Computed values

r2SCAN predicts that the 180° DW on (100) in o-Hf0.5Zr0.5O2 (Pca21) (with the tetragonal pattern reversed and the polar layers in register, cations ordered in planes that alternate along c) (remark: not checked against measurements) has a domain wall energy per unit area of 272.9 mJ/m², a barrier for the whole wall to move one step with oxygen crossing the cation plane of 33.4 mJ/m² and a polarization difference across the wall, with oxygen crossing the cation plane of 137.3 μC cm⁻².
r2SCAN+rVV10 predicts that the tetragonal P42/nmc phase of ZrO2 with La (12.5% of cation sites) and Si (6.25% of cation sites), charge-balanced by vacancies on 3.12% of the O sublattice (unstressed, disorder represented by a single Zr26La4Si2O62 quasirandom cell) (remark: not checked against measurements; the tetragonal cell is distorted, and is tetragonal only on average) has a B_VRH of 189 GPa and a Hill-averaged shear modulus of 64 GPa.
LAK ΔSCF on r2SCAN geometries gives an O atom (neighbours Ga at 1.79 Å (which has 4 O), Zn at 1.86 Å (4 O), Zn at 1.95 Å (3 O); 2.41 Å from the defect) at an O vacancy holding two H (charge 0; as two H on metals; the missing O was bonded to 1 In, 1 Ga and 2 Zn; nearest metals In at 1.9 Å, Zn at 2.4 Å, Zn at 2.4 Å, Ga at 2.7 Å and Zn at 3.4 Å) in amorphous In-Ga-Zn oxide (In:Ga:Zn = 1:1:2) (remark: not checked against measurements; a learned potential made the glass; includes a lasting rearrangement of the glass) an O 1s core-level binding energy shift relative to the O average in the defect-free film of 0.25 eV.
r2SCAN predicts that an extra H atom in amorphous TiSi (in one cell, at the highest saddle of the easiest endless path, with nearby atoms Si 1.72, Ti 1.78, Ti 1.80 Å away, without zero-point energy) (remark: not checked against measurements; for H in metallic glasses such barriers are mostly above the measured ones; a learned potential made the glass) has a permeation activation energy E_P per atom with respect to H2 gas of 0.68 eV and a diffusion energy barrier of 1.21 eV.
binary-encounter-Bethe (BEB) theory on Hartree-Fock orbitals with an ωB97M-V threshold predicts that gaseous As(NMe2)3 (name: tris(dimethylamino)arsine) (remark: not checked against measurements) has a total electron-impact ionization cross section at 50 eV of 25.1 Å², a total electron-impact ionization cross section at 70 eV of 26.7 Å², a total electron-impact ionization cross section at 100 eV of 26.1 Å², a total electron-impact ionization cross section at 200 eV of 20.7 Å², a total electron-impact ionization cross section at 500 eV of 12.1 Å² and a total electron-impact ionization cross section at 1000 eV of 7.32 Å².
a collision-limit estimate on CCSD(T)//PBE0-D3(BJ) gives the gas-phase reaction [GaHMe2]2 → 2 GaHMe2 (remark: not checked against measurements) a log10 of the upper-bound first-order rate constant (s⁻¹) in the high-pressure limit at 200 °C of 7.8, a log10 of the upper-bound first-order rate constant (s⁻¹) in the high-pressure limit at 300 °C of 9.8 and a log10 of the upper-bound first-order rate constant (s⁻¹) in the high-pressure limit at 400 °C of 11.1.
optB88-vdW//r2SCAN+rVV10 predicts that the reaction MoCl5 → MoCl4* + Cl* at a full inhibitor layer of ethanol (bound by EtOH → C2H5O* + ½ H2; 6.7 per nm²), less one molecule per cell, on bare TiN(100) (1.78 nm² cell) (remark: not checked against measurements; a product has no bond to the surface, and might desorb; its electronic state is in doubt) has a reaction energy from the separated reactants to the adsorbed products of -2.02 eV.
HSE06 gives a Si dangling bond (backed by three Si, a centre of the Pb family) near the interface of SiO2 on Si(001) under 1.5% biaxial compression (0.9 Å on the silicon side of interface no. 1) (remark: one site in one model; this method failed its lab check) an energy level above the valence band of silicon for a vertical change of charge state from 0 to -1 of 1.13 eV, a relaxation energy after the vertical transition from charge 0 to -1 of 0.41 eV, an energy level above the valence band of silicon for a vertical change of charge state from -1 to 0 of 0.28 eV, a relaxation energy after the vertical transition from charge -1 to 0 of 0.44 eV and a mass-weighted atomic displacement on charge capture or emission, ΔQ (0/-1) of 3.1 amu^½ Å.
harmonic transition-state theory on rev-vdW-DF2 predicts that the dissociation of adsorbed CH2CC into adsorbed CHCC and H on the Ni/Si-terminated NiSi(111) surface (remark: this method missed its lab check on barriers) has a lg(k_fwd/s⁻¹) at 200 °C of 6.1, a lg(k_fwd/s⁻¹) at 300 °C of 7.3, a lg(k_fwd/s⁻¹) at 400 °C of 8.2 and a log10 of the site-normalized backward rate constant in s⁻¹ at unit coverages, 300 °C of 3.7.
harmonic transition-state theory on rev-vdW-DF2 predicts that the surface reaction CH3C(C)C(C)CH3_ads → CH3C(C)CCH3_ads + C_ads over Ru(0001) (remark: this method missed its lab check on barriers) has a lg(k_fwd/s⁻¹) at 200 °C of -0.1, a lg(k_fwd/s⁻¹) at 300 °C of 2.2, a lg(k_fwd/s⁻¹) at 400 °C of 3.8 and a log10 of the site-normalized backward rate constant in s⁻¹ at unit coverages, 300 °C of 4.6.
DD-RSH-CAM predicts that the H(Se) defect in cristobalite-like GeSe2 [I-42d, no. 122] (remark: a charge may not be stable; this method missed its lab check on levels) has a zero-phonon line energy E_ZPL for capture of an electron by the defect with charge 0 of 1.65 eV, a reorganization energy for electron capture by the q = 0 defect of 0.60 eV, a ⟨ħω⟩ (e⁻ capture, initial q = 0) of 20 meV, a Huang–Rhys factor (lower bound) for electron capture in the 0 charge state of 30.4, a classical energy barrier to non-radiative electron capture by the defect in charge state 0 of 0.46 eV and a peak emission energy E_em for electron capture at charge 0 (if radiative) of 1.05 eV.
r2SCAN+rVV10 gives single Zn atom on freestanding pristine graphene (at the first-order saddle point of the penetration path) an atom-to-midplane distance of the sheet of 1.42 Å, a Bader effective charge of Zn, positive for electron loss of 0.94 e, an atomic moment of zinc by Hirshfeld analysis of 0.00 μB, a N↑ − N↓ of 0 μB, a minimum Zn–C distance of 1.93 Å and a distortion energy of the sheet of 12.59 eV.
optB88-vdW//rev-vdW-DF2 predicts that Si2H6* on Si-terminated PtSi(011) (setting with b < a < c) (remark: the same calculation in rev-vdW-DF2 missed its lab check) has a surface binding energy of the adsorbate, E_b (negative if bound) of -0.44 eV and a formation energy ΔE_f with respect to gaseous SiH4 and H2 of -0.31 eV.
optB88-vdW//rev-vdW-DF2 predicts that the reaction Al(CH3)2Cl2* → Al(CH3)2Cl* + Cl* on Al-terminated θ-CuAl2(001) (remark: this method puts whole depositions too far uphill) has a reaction energy with each species adsorbed separately of 0.00 eV.
ωB97X-D3(BJ) predicts that the gas-phase ligand exchange GaF3 + Al(C2H5)3 → Ga(C2H5)F2 + Al(C2H5)2F has a reaction entropy change ΔS at 298 K and a pressure of 1 bar of 27.4 J/(mol K) and a ZPE contribution to the enthalpy of reaction of 3.9 kJ mol⁻¹.
HSE06 gives V_O with added F near the a-Al2O3/a-InGaZnO4 interface (z = 0.4 Å into amorphous Al2O3, with z = 0 at interface 2) (remark: one site in one model; includes a wider rearrangement of the stack; an unsure charge correction; a lower structure may be missing; not checked against measurements) an energy required to remove the F atom to a free atom, with the Fermi level at the VBM of amorphous InGaZnO4 of 2.27 eV, a binding energy E_b referenced to an isolated F atom, positive for a bound state, for the Fermi level at the middle of the amorphous InGaZnO4 band gap of 3.58 eV and a binding energy E_b referenced to an isolated F atom, positive for a bound state, for the Fermi level at the conduction band minimum of amorphous InGaZnO4 of 4.89 eV.
HSE06-D3(BJ) on r2SCAN+rVV10 geometries predicts that 2L BN (parallel stacking, Ab Bc → Ab Ca sliding) (P = 8 GPa along the layer normal, ABC notation starting at the bottom, uppercase for anion sites) (remark: not checked against measurements) has a change in the electrostatic potential jump, upper minus lower vacuum of -571.3 mV and a switchable 2D polarisation (half the magnitude of the change in vertical dipole per unit area) of 2.529 pC/m.
PBEsol on HSE06 geometries predicts that the Cu(Hf) defect in monoclinic hafnium zirconium oxide HfZrO4 [Pc, no. 7] (polar orthorhombic phase, Hf and Zr in alternate (001) planes, charge +1, spin 2, about C1 symmetry, nucleus: Zr with 7 O at 2.04 to 2.30 Å, 3.62 Å from the atom with the most spin) (remark: hardly checked against measurements for such a metal; this charge is never the stable one; a lower, rearranged state exists; not a gapped ground state in this method; the isotropic part lacks core polarization) has an axial hyperfine parameter b of ⁹¹Zr (defined by A∥ = a + 2b) of -0.75 MHz.
HISS predicts that oxygen vacancy (V_O) in amorphous indium gallium zinc oxide with In:Ga:Zn = 4:1:1 (E_F − E_CBM = 0, Δμ = 0 with respect to ½O2) (remark: a learned potential made the glass; not checked against measurements) has a standard deviation of the formation energy over sites, charge state +2 of 0.64 eV.
RPBE on r2SCAN+rVV10 geometries predicts that one Nb atom on free-standing monolayer 1H-WS2 with two neighbouring empty S columns (remark: the same calculation in r2SCAN+rVV10 missed its lab check) has an E_b at the lowest-energy site, relative to the free atom (positive = bound) of 5.12 eV, an energy at the top of the pass-through barrier, relative to the atom far from the sheet of -2.29 eV, an energy relative to an adatom on the pristine sheet at its deepest site of -3.52 eV and an energy difference between the penetration transition state and an adatom on the pristine sheet, positive if the transition state is higher of -0.70 eV.
PBEsol predicts that polar orthorhombic Hf0.5Zr0.5O2 (space group 29) with cation-site Ga at 12.5% and compensating O vacancies on 3.12% of the O sublattice ((111) film, +2% biaxial strain, Hf14Zr14Ga4O62 SQS cell, single domain, axis 1 = long axis, axis 3 ∥ P (fluorite reference)) (remark: not checked against measurements; the polar phase is strongly distorted) has an effective piezoelectric coefficient d33,f of a clamped film along the film normal of 1.75 pm/V.
PBEsol predicts that the band of the symmetric N-H stretch of weakly hydrogen-bonded NH2 bonded to Si (2 modes per cell) at the reacting site before the step N-H* + SiMe3Cl → N-SiMe3* + HCl on β-Si3N4(0001) functionalized with NH2 at 6.0/nm² and NH at 6.0/nm² (1.5 nm² surface cell) (remark: such values missed their lab check in r2SCAN+rVV10) has an intensity-weighted band center in the harmonic approximation of 3366 cm^-1.
HSE06 on r2SCAN+rVV10 geometries gives polar o-Hf0.5Zr0.5O2 co-doped on the cation sublattice with Sc (12.5%) and Nb (12.5%) (unstressed, one Hf12Zr12Sc4Nb4O64 SQS, +P to −P along the lowest unconstrained path located, 32 f.u. switched) a calculated bandgap (at the transition state) of 4.72 eV.
r2SCAN gives cubic Al [Fm-3m, no. 225] ((110)[1-10] shear loading, all other σ_ij = 0) a min. phonon freq. (14% shear strain, small-supercell q-points, excl. Γ acoustic modes, imaginary if < 0) of 2.79 THz and a min. phonon freq. (17.5% shear strain, small-supercell q-points, excl. Γ acoustic modes, imaginary if < 0) of 1.73 THz.